Calculated properties

tetragonal NbCu$_2$ [I4/mmm]; BEEF-vdW; volume 14.3 Å³/atom
orthorhombic Li$_2$GeSe$_3$ [Imm2]; r2SCAN+SOC; volume 23.6 Å³/atom